DFT results

At the optB88-vdW on rev-vdW-DF2 geometries level, an ordered monolayer of the carboxylic acid C13H10O2 (R-COOH → RCOO* + ½ H2, R = biphenyl-4-yl) on clean Mo(110) (molecules packed at 3.58 per nm², 1 to a cell) (remark: this kind of calculation missed its lab check; such changes were mostly too negative; noisy by about 0.05 eV; a carboxylate has bent over, and binds through its carbon too) shows a change in work function on coating of -0.75 eV.

At the transition-state theory on optB88-vdW//r2SCAN+rVV10 level, the reaction [C6H6N]* + MoCl5 → Cl* + [C6H6N]MoCl4 at a full inhibitor layer of aniline (bound by aniline + OH* → C6H6N* + H2O; 4.5 per nm²), less one molecule per cell, on amorphous Al2O3 with 7.2×10¹⁴ OH/cm² (1.11 nm² surface unit cell, gas-phase pressure of 10 Pa) (remark: not checked against measurements; from a constrained structure, not a true saddle; one patch of a glass that a learned potential made; the slab has a lower form; with estimated vibrations) shows a Arrhenius activation energy of the reaction from the adsorbed state (400 °C) of 0.39 eV, a log10 of the rate constant of the reaction from the adsorbed state in s⁻¹ (400 °C) of 7.4 and a log10 of the reaction probability per collision (400 °C) of -3.9.

At the DFT-HSE06 level, Cu_i in tetragonal germanium dioxide (lowest-energy state along the hop path) (remark: not checked against measurements) shows a relaxation volume (charge +2, Fermi level at the valence band top) of 16.0 Å³ and a relaxation volume (charge +2, Fermi level at the conduction band bottom) of 32.9 Å³.

According to PBE0-D3(BJ)//ωB97X-D3(BJ), the gas-phase dissociation In(OMe)2 → In(OMe) + OCH3 (remark: not checked against measurements) has a bond dissociation energy at 0 K of 1.05 eV.

According to ωB97M-V//r2SCAN+rVV10, the reaction Hf(HCOO)3* + F* + HCOOH(g) → Hf(HCOO)4* + HF(g) at a top Hf atom (originally bonded to already come out onto the surface, 6.3 Å from its site, and has 6 F) on fluorinated monoclinic HfO2(-111), with 18.3 F per nm² (in a rebuilt form of the surface, 1.31 nm² cell) (remark: not checked against measurements; the surface has many rebuilt forms, and lower ones may exist; the surface is metastable, as it has a lower form) has a reaction energy of the ligand's uptake of -0.34 eV.

According to LAK on r2SCAN geometries, InAs (F-43m) with Zn replacing 1.56% of the In atoms (2.8×10²⁰ cm⁻³) (periodically arranged neutral impurities, cell dimensions from r2SCAN+rVV10 for the undoped crystal, no spin-orbit interaction) (remark: the same calculation in HSE06 missed its lab check) has a theoretical change in the band gap (undoped host with as many holes in jellium) of 0.002 eV, a rise of the absorption edge (undoped host with as many holes in jellium) of 0.242 eV, an optical effective mass (undoped host with as many holes in jellium) of 0.483 m_e and a unscreened plasma energy (undoped host with as many holes in jellium) of 0.890 eV.

According to optB88-vdW//rev-vdW-DF2, HF(ads) → F(ads) + H(ads) on Ir(211) with 14.6 F atoms per nm² preadsorbed (1.09 nm² surface supercell) (remark: the same calculation in rev-vdW-DF2 missed its lab check on clean surfaces' barriers; the layer has a lower arrangement that the search missed; the layer rearranges into a higher form than its reference, and a lower one may exist; only an estimate, as no saddle converged) has an energy of the transition state relative to the gas-phase reactant of 1.34 eV and an energy of the transition state less that on the clean surface, both relative to the gas of 1.29 eV.

At the r2SCAN+rVV10 level, B-substituted wurtzite Al0.67Sc0.33N (16.7% cation-site substitution) ((0001) film, ε_xx = ε_yy = +2%, single SQS cell (Al24Sc16B8N48)) (remark: the same calculation in HSE06 missed its lab check) shows a theoretical band gap (counting any defect levels) of 2.34 eV.

According to ωB97M-V without VV10//ωB97X-D3(BJ), gaseous Zr(vinyl)Cl3 (name: trichloro(vinyl)zirconium) has a dipole moment of 3.11 D.

At the DD-PBE0 on HSE06 geometries level, Cu on Ga's site in beta-Ga2O3 (space group C2/m) (charge 0, spin 1, on the Ga site with 6 O at a mean 2.00 Å, about Cs symmetry, nucleus: Ga with 4 O at 1.83 to 1.87 Å, 3.28 Å from the atom with the most spin) shows a quadrupole coupling eQVzz/h of ⁶⁹Ga of 15.5 MHz and a net spin on the atom (in its Voronoi cell) of 0.000 electrons.

At the CCSD(T)//PBE0-D3(BJ) level, the gas-phase reaction LaCp3 + H2O → LaCp2(OH) + CpH (remark: not checked against measurements) shows a reaction enthalpy at 298 K of 56.0 kJ/mol.

At the harmonic transition-state theory on r2SCAN+rVV10//rev-vdW-DF2 level, NH2* + O* → NH* + OH* on Ni(111) (remark: the same calculation in rev-vdW-DF2 missed its lab check on barriers) shows a log10 of the forward rate constant in s⁻¹ (200 °C, per site at unit coverages) of 5.6, a log10 of the forward rate constant in s⁻¹ (300 °C, per site at unit coverages) of 6.9, a log10 of the forward rate constant in s⁻¹ (400 °C, per site at unit coverages) of 7.8 and a log10 of the backward rate constant in s⁻¹ (300 °C, per site at unit coverages) of 4.2.

According to rev-vdW-DF2, the band of the antisymmetric stretch of H bonded to two Si (one mode per cell) at the reacting site after the step SiH2Cl* → SiH* + HCl(g) (at two bonded surface atoms (Ge-SiH2Cl and Ge-H)) on otherwise hydrogen-terminated Si(110) surface (1.3 nm² supercell) (remark: the product may have lower forms) has a harmonic wavenumber of 1553 cm-1.

At the ωB97M-V//ωB97X-D3(BJ) level, gaseous TaCl3(OMe) (name: trichloro(methoxo)tantalum) (remark: spin-contaminated) shows a change in the anion's energy on relaxing from the neutral's geometry of -0.76 eV.

According to HSE06 on r2SCAN geometries, an O atom (bonded to 3 In and 1 Ga at 2.00 to 2.27 Å) in amorphous In-Ga-O with In:Ga = 2:1 (pristine, quenched model 2) (remark: such values missed their lab check; a learned potential made the glass) has a quadrupole coupling C_Q of ¹⁷O of -2.05 MHz.

According to r2SCAN + defect scattering theory, Co_Si in titanium disilicide (space group Cmcm) (Si 4c site with nearest-neighbor Si at 2.38 Å) (remark: not checked against measurements; the functionals differ widely) has a residual resistivity in the dilute limit (averaged over directions) of 35.2 μΩ cm per at.%, a residual resistivity in the dilute limit (along a) of 24.4 μΩ cm per at.%, a residual resistivity in the dilute limit (along b) of 59.2 μΩ cm per at.% and a residual resistivity in the dilute limit (along c) of 21.9 μΩ cm per at.%.

At the scalar-relativistic MP2 level, the isolated neutral N–Mg diatomic system (lowest-energy state found, classical scattering from the repulsive branch, as a function of c.m. collision energy) (remark: not checked against measurements; less sure, as one determinant describes the pair poorly) shows a momentum-transfer cross section (at 100 eV) of 1.75 Å², a momentum-transfer cross section (at 300 eV) of 0.878 Å², a momentum-transfer cross section (at 1000 eV) of 0.373 Å² and a momentum-transfer cross section (at 3000 eV) of 0.135 Å².

According to r2SCAN+rVV10, wurtzite GaN with Zn on 8.33% of the cation sites and Si on 8.33% of the cation sites (stress-free, one quasi-random Ga40Zn4Si4N48 cell, uniform polarization reversal through the layered hexagonal structure) (remark: this method missed its lab check; real films switch at far lower fields) has an intrinsic coercive field from the path's steepest slope (forward) of 41.4 MV/cm and an intrinsic coercive field from the path's steepest slope (backward) of 42.6 MV/cm.

According to r2SCAN-D4//ωB97X-D3(BJ), the gas-phase dissociation ZrMeF2 → ZrMeF + F (remark: not checked against measurements; a ground state's spin is unsure) has a bond dissociation energy at 0 K of 6.92 eV.

At the LAK on r2SCAN geometries level, an O atom (bonded to 2 In, 1 Ga and 1 Zn; 3.31 Å from the defect) at an O vacancy (charge +2; the missing O was bonded to 1 In, 1 Ga and 1 Zn; nearest metals Zn at 2.0 Å, Ga at 2.3 Å, In at 2.5 Å, Ga at 3.1 Å and Ga at 3.3 Å) in InGaZnO4 (amorphous) (remark: such values missed their lab check; a learned potential made the glass) shows a quadrupole coupling C_Q of ¹⁷O of 3.72 MHz.

At the rev-vdW-DF2//r2SCAN+rVV10 level, the etch step (*O)3SiF + FNO(g) → (*O)2SiF2 + *ONO (FNO breaking the Si-O back bond) on (101)-oriented SiO2 in the alpha-cristobalite phase with 4.9 surface F atoms per nm² (1.63 nm² supercell) (remark: not checked against measurements) shows an adsorption energy before reaction (negative if bound) of -0.23 eV, a reaction energy (from the separated reactants to the product) of 0.40 eV and a reaction energy (from the separated reactants to the product, at the best site found) of 0.26 eV.

According to r2SCAN+rVV10, P21/c-phase HfO2 with 3.12% of the cation sites taken by Al and 1.56% of the anion sites taken by F (cell and ions relaxed to zero stress, single Hf31AlO63F SQS cell) has a mean Born effective charge of Al of 3.40 e, a mean Born effective charge of Hf of 5.11 e, a mean Born effective charge of O of -2.55 e and a mean Born effective charge of F of -1.50 e.

According to scalar-relativistic r2SCAN, the isolated neutral Mn–Re diatomic system (minimum-energy electronic state among those found) has a highest occupied orbital energy (2.2 Å apart) of -4.05 eV.

At the PBE0-D3(BJ)//ωB97X-D3(BJ) level, ion-pair dissociation of gaseous BI into B⁺ and I⁻ by electron impact (remark: not checked against measurements) shows a thermochemical threshold energy at 0 K of 9.15 eV.

At the scalar-relativistic r2SCAN level, the isolated neutral P–V diatomic system (lab energies for P on stationary V, classical scattering off the repulsive wall of the lowest electronic state found) (remark: not checked against measurements) shows a nuclear stopping cross section (at 161 eV) of 233 eV Å², a nuclear stopping cross section (at 482 eV) of 421 eV Å², a nuclear stopping cross section (at 1608 eV) of 648 eV Å² and a nuclear stopping cross section (at 4824 eV) of 866 eV Å².

According to HISS, extra O atom at an interstitial site near the SiO2/Si3N4 interface (depth of 5.5 Å in amorphous SiO2 from interface 1, 2 Si neighbor(s) in charge state 0, 2 Si neighbor(s) in charge state -2) (remark: one site in one model; the defect moves or rebonds away from this site; not converged with the cell's size; its depth differs with its charge; the same calculation in HSE06 missed its lab check) has an effective correlation energy U (charge -1) of 0.24 eV.

At the HSE06 on r2SCAN geometries level, a Zn atom (bonded to 5 O; 2.82 Å from the defect) at interstitial H (charge -1; as H on metal; nearest metals Zn at 1.6 Å, In at 2.3 Å, In at 2.5 Å, Zn at 2.8 Å and In at 3.1 Å) in amorphous In-Zn-O with In:Zn = 1:2 (remark: such values missed their lab check; a learned potential made the glass; the structure isn't a minimum in HSE06; usually not the lowest form at this charge; includes a lasting rearrangement of the glass) shows a quadrupole coupling C_Q of ⁶⁷Zn of 13.5 MHz.

According to DFT-r2SCAN, an In atom (with a share of the trapped electrons; neighbours O at 2.15, 2.16, 2.35 and 2.35 Å; nearest metal Zn at 2.96 Å; 1.63 Å from the defect) at an O vacancy holding one H (charge -1; as H on metal; the missing O was bonded to 1 Ga and 2 Zn; nearest metals In at 1.6 Å, In at 1.8 Å, Zn at 1.9 Å, Zn at 3.5 Å and In at 3.6 Å) in amorphous In-Ga-Zn-O (In:Ga:Zn = 5:1:3) (remark: a learned potential made the glass; it may ionize in a larger cell; metals trap two of the electrons, and in HSE06 such forms are almost never as stable as charge +1) has a gain of s electrons in the atom's sphere (relative to the same atom without the defect) of 0.15.

According to r2SCAN+rVV10, polar orthorhombic (Pca21) ZrO2 with Ca on 3.12% of the cation sites and compensating vacancies on 1.56% of the O sites ((001) film at +1% biaxial strain, one quasi-random Zr31CaO63 cell, uniform polarization reversal with the polar and spacer layers swapping roles) (remark: not checked against measurements) has a switching barrier of 38.1 meV per formula unit, an energy of the reversed state relative to the start, with the dopants left in place of 14.8 meV per formula unit and a spontaneous polarization (half the charge switched along c) of 45.8 μC/cm².

At the scalar-relativistic CCSD(T) level, the isolated neutral Mg–Pb diatomic system (state: lowest found, energy reference: free atoms) (remark: not checked against measurements) shows an interaction energy (0.35 Å apart) of 4049.4 eV, an interaction energy (0.4 Å apart) of 2837.9 eV, an interaction energy (0.45 Å apart) of 2033.1 eV and an interaction energy (0.6 Å apart) of 831.3 eV.

At the harmonic transition-state theory on optB88-vdW//rev-vdW-DF2 level, CH3CHC(C)O* + O* → CH2CHC(C)O* + OH* on Ru(10-15) (remark: the same calculation in rev-vdW-DF2 missed its lab check on barriers) shows a log10 of the forward rate constant in s⁻¹ (200 °C, per site at unit coverages) of -4.7, a log10 of the forward rate constant in s⁻¹ (300 °C, per site at unit coverages) of -1.7, a log10 of the forward rate constant in s⁻¹ (400 °C, per site at unit coverages) of 0.4 and a log10 of the backward rate constant in s⁻¹ (300 °C, per site at unit coverages) of -0.4.

At the transition-state theory on HSE06-D3(BJ)//r2SCAN+rVV10 level, the reaction C5H9O2* + H2O → tBuCOOH + OH* at a full inhibitor layer of pivalic acid (bound by tBuCOOH + NH2* → C5H9O2* + NH3; 3.4 per nm²) on amorphous Si3N4 with 4.3×10¹⁴ cm⁻² NH2 and 4.3×10¹⁴ cm⁻² NH (1.16 nm² surface unit cell, gas-phase pressure of 10 Pa) (remark: r2SCAN+rVV10 missed its lab check on layers' densities and losses; a higher saddle may lie on the way; its edge-sharing tetrahedra may be unusually reactive; one patch of a glass that a learned potential made; the loss may only thin the layer; the slab has a lower form) shows a log10 of the net rate per site in s⁻¹, ignoring competing reactions (150 °C) of -9.5, a log10 of the net rate per site in s⁻¹, ignoring competing reactions (250 °C) of -7.7, a log10 of the net rate per site in s⁻¹, ignoring competing reactions (350 °C) of -6.6 and a log10 of the net rate per site in s⁻¹, ignoring competing reactions (450 °C) of -5.7.